Task: estimate the PBEsol on HSE06 geometries result for a Ti dopant on a Si site neighboring antisite Si on the C sublattice in 4H-SiC (4H polytype, charge +1, spin 1/2, on the quasi-cubic site of C and the quasi-cubic site of Si, about C3v symmetry, nucleus: Si with 3 Si at 2.19 to 2.20 Å and 1 Ti at 2.49 Å, part of the defect and with the most spin) (remark: the isotropic part lacks core polarization).
Answer: ²⁹Si Fermi contact term -117 MHz and anisotropic part b of the silicon-29 hyperfine interaction (where A∥ = a + 2b) -42.2 MHz

Q: What does DD-PBE0 on HSE06 geometries give for a substitutional Sn dopant neighboring a substitutional Se dopant in diamond cubic Si (charge +1, spin 1/2, about C3v symmetry, nucleus: Si with 4 Si at 2.36 Å, 5.81 Å from the atom with the most spin, mean of 6 alike) (remark: probably depends on the cell's size; the isotropic part lacks core polarization)?
A: The ²⁹Si Fermi contact term is -16.1 MHz and the anisotropic part b of the silicon-29 hyperfine interaction (where A∥ = a + 2b) is -0.49 MHz.

Q: What does PBEsol on HSE06 geometries give for the Na interstitial neighboring a N dopant on an O site in α-quartz SiO2 (charge +1, spin 1/2, about C1 symmetry, nucleus: Si with 3 O at 1.59 to 1.63 Å and 1 N at 1.72 Å, 1.72 Å from the atom with the most spin) (remark: the isotropic part lacks core polarization)?
A: The ²⁹Si Fermi contact term is 33.3 MHz and the anisotropic part b of the silicon-29 hyperfine interaction (where A∥ = a + 2b) is 0.60 MHz.

Task: estimate the r2SCAN on HSE06 geometries result for an O monovacancy neighboring a P dopant on a Si site in zircon (ZrSiO4) (charge 0, spin 1/2, about Cs symmetry, nucleus: Si with 4 O at 1.63 Å, 3.62 Å from the atom with the most spin) (remark: the isotropic part lacks core polarization).
Answer: ²⁹Si Fermi contact term -30.6 MHz and anisotropic part b of the silicon-29 hyperfine interaction (where A∥ = a + 2b) -0.87 MHz